Computed values

NbWSe4 [P-6m2] | DFT (PBEsol) | density of states within about 0.4 eV of the Fermi energy: 0.401 states/eV per atom
Ni₂Ta₃Si [Fd3̄m, no. 227], neutral vacancy on the Ta sublattice (V_Ta), 24 atoms per supercell | DFT (PBEsol) | density of states within about 0.4 eV of the Fermi energy: 0.873 states/eV per atom
ZrTaHfN₃ [P3m1, no. 156], O-for-N substitution (O_N) (next to 3 Hf and 3 Zr), 3.7% O substitution | DFT (PBEsol) | density of states within about 0.4 eV of the Fermi energy: 0.335 states/eV per atom
WTiN₂ [P6̄m2, no. 187] | r²SCAN+SOC | density of states within about 0.4 eV of the Fermi energy: 0.203 states/eV per atom
NiCo₃Si₈ [Pmmm, no. 47] | DFT (r2SCAN) | density of states within about 0.4 eV of the Fermi energy: 0.242 states/eV per atom
FeMnIn₂O₆ [P6̄m2, no. 187] | PBEsol+U (remark: not the ground state) | density of states within about 0.4 eV of the Fermi energy: 0.072 states/eV per atom | spin polarization ratio near the Fermi energy: -24.53 % | largest on-site spin moment: 4.275 μB
CaCu5-type Ni₅La | BLYP | density of states within about 0.4 eV of the Fermi energy: 1.086 states/eV per atom | spin polarization ratio near the Fermi energy: -34.11 % | largest on-site spin moment: 0.333 μB
Sn₂Cu₃Au₃ [Amm2, no. 38], neutral Au on the Cu site (Au_Cu) (11-fold site), 32 atoms per supercell | DFT-LDA | density of states within about 0.4 eV of the Fermi energy: 0.292 states/eV per atom
cementite-type Pd₃P | DFT (r2SCAN) | density of states within about 0.4 eV of the Fermi energy: 0.355 states/eV per atom
MoTiSi₄ [F222, no. 22] | DFT (PBEsol) | density of states within about 0.4 eV of the Fermi energy: 0.376 states/eV per atom
fluorite-type In₂Au | AM05+SOC | density of states within about 0.4 eV of the Fermi energy: 0.343 states/eV per atom
Ni₃Co₃FeMn [P4̄m2, no. 115] | DFT (r2SCAN) | density of states within about 0.4 eV of the Fermi energy: 0.757 states/eV per atom | spin polarization ratio near the Fermi energy: -55.36 % | largest on-site spin moment: 3.425 μB
SnAgLiSbAs [Pmm2, no. 25] | DFT (PBE) | density of states within about 0.4 eV of the Fermi energy: 0.228 states/eV per atom | mixing energy relative to LiAgSnSb₂ and LiAgSnAs₂ in the P4̄m2 structure: 10.41 meV atom⁻¹
Ir3Te4Se4 [P-1], neutral Ir-on-Te antisite (site 2 of 2), 33-atom cell | rev-vdW-DF2 | density of states within about 0.4 eV of the Fermi energy: 0.394 states/eV per atom
GaPtMn [P6₃/mmc, no. 194], neutral vacancy on the Ga sublattice (V_Ga), 36 atoms per supercell | DFT (PBEsol) | density of states within about 0.4 eV of the Fermi energy: 0.600 states/eV per atom | spin polarization ratio near the Fermi energy: -23.56 % | largest on-site spin moment: 3.361 μB
Pt₃SnSSe₇ [Pm, no. 6], neutral vacancy on the Pt sublattice (V_Pt) (next to 2 S and 4 Se), 24 atoms per supercell | DFT (PBEsol) | density of states within about 0.4 eV of the Fermi energy: 0.335 states/eV per atom
SrGaAl2Si [P-3m1] | DFT (PBEsol) | density of states within about 0.4 eV of the Fermi energy: 0.328 states/eV per atom
Ni2B [I4/mcm], S substituting for B, 25% S | rSCAN | density of states within about 0.4 eV of the Fermi energy: 0.434 states/eV per atom
Al₅Rh₂ [P6₃/mmc, no. 194], Ni-for-Rh substitution (Ni_Rh) (9-fold site), substituted fraction x = 1/8 | DFT (PBE) | density of states within about 0.4 eV of the Fermi energy: 0.208 states/eV per atom
FeSiAs [F-43m] | revTPSS (remark: doubtful) | density of states within about 0.4 eV of the Fermi energy: 0.632 states/eV per atom
NbSiC₂ [P3m1, no. 156], Bi-for-Si substitution (Bi_Si) (site 2 of 3), 11.1% Bi substitution | DFT (PBEsol) | density of states within about 0.4 eV of the Fermi energy: 0.344 states/eV per atom
AuHf₂ [I4/mmm, no. 139], neutral vacancy on the Au sublattice (V_Au), biaxially strained by -0.75% in the (001) plane, cell of 27 atoms | DFT (PBEsol) | density of states within about 0.4 eV of the Fermi energy: 0.541 states/eV per atom
Sn₂TaS₅Se, nanosheet | DFT (r2SCAN) | density of states within about 0.4 eV of the Fermi energy: 0.193 states/eV per atom
VTiSi₂ [Pmmm, no. 47] | DFT (r2SCAN) | density of states within about 0.4 eV of the Fermi energy: 0.639 states/eV per atom